Calculated properties

homogeneous gas reaction in which WH(O)₂Cl and BH₃ swap ligands to yield WH₂(O)₂ and BH₂Cl by collision-limit rate theory on ωB97M-V//ωB97X-D3(BJ) (remark: not checked against measurements; no saddle was found, and the real rate may be far lower; the pair may be trapped as a complex) => log10 of an upper bound on the fraction of collisions that lead to reaction at 100 °C in the high-pressure limit -6.9, log10 of an upper bound on the fraction of collisions that lead to reaction at 200 °C in the high-pressure limit -5.4, log10 of an upper bound on the fraction of collisions that lead to reaction at 300 °C in the high-pressure limit -4.5, log10 of an upper bound on the fraction of collisions that lead to reaction at 400 °C in the high-pressure limit -3.8
Mo(CH₃O)₂Cl₂ + CH₃OH → Mo(CH₃O)₃Cl + HCl (gas-phase protonolysis) by collision-limit rate theory on ωB97M-V//ωB97X-D3(BJ) (remark: this method missed its lab check on rates; no saddle was found, and the real rate may be far lower) => log10 of an upper bound on the fraction of collisions that lead to reaction at 100 °C in the high-pressure limit -4.4, log10 of an upper bound on the fraction of collisions that lead to reaction at 200 °C in the high-pressure limit -3.8, log10 of an upper bound on the fraction of collisions that lead to reaction at 300 °C in the high-pressure limit -3.4, log10 of an upper bound on the fraction of collisions that lead to reaction at 400 °C in the high-pressure limit -3.1